formula, case, theory, remark, result
reaction Rh(cod)(Cp)* → Rh(Cp)* + cod* on Rh(211), "cod: 1,5-cyclooctadiene", harmonic transition-state theory on optB88-vdW//rev-vdW-DF2, "the same calculation in rev-vdW-DF2 missed its lab check on barriers; an adsorbate's ring lies on the surface, and has nearly left its metal; DFT didn't follow the whole path", "log10 of the forward rate constant in s⁻¹ (200 °C) 9.5; log10 of the forward rate constant in s⁻¹ (300 °C) 10.2; log10 of the forward rate constant in s⁻¹ (400 °C) 10.7; log10 of the backward rate constant in s⁻¹ (300 °C, per site at unit coverages) -4.0"
[Ru(C2H4NO2)2(OH)(H2O)] (solvent: water), "octahedral, doublet, ligand bound by 2 amine N and 2 carboxyl O; ligand, in any protonation state: glycinate", B3LYP-D4/C-PCM with 12 explicit outer waters, -, mean bond length from Ru to the ligand's carboxyl O 2.042 Å; mean bond length from Ru to the ligand's amine N 2.118 Å; mean bond length from Ru to hydroxide 1.983 Å; mean bond length from Ru to water 2.077 Å; number of hydrogen bonds donated to the outer waters 6; number of hydrogen bonds accepted from the outer waters 4
monoclinic Ga2O3, "Ca-Zn pair (Ca_Ga–Zn_Ga), charge -1, spin 1/2, on the Ga site with 4 O at a mean 1.84 Å and the Ga site with 6 O at a mean 2.00 Å, about C1 symmetry, nucleus: Ga with 4 O at 1.81 to 1.86 Å, 1.86 Å from the atom with the most spin", HSE06, -, quadrupole coupling eQVzz/h of ⁶⁹Ga 29.1 MHz; field-gradient asymmetry η 0.87; net spin on the atom (in its Voronoi cell) -0.005 electrons; net s spin on the atom (in its PAW sphere) -0.005 electrons; net p spin on the atom (in its PAW sphere) -0.010 electrons; net d spin on the atom (in its PAW sphere) 0.005 electrons
α-cristobalite SiO2(101) surface with 4.9 single silanol groups per nm², "band of the bend of OH bonded to Hf and Si (one mode per cell) at the reacting site after the step O-H* + HfI4 → O-HfI3* + HI, 1.6 nm² surface cell", rev-vdW-DF2, not checked against measurements; the product may have lower forms, "infrared intensity (per cell, field normal to the surface) 110 km/mol"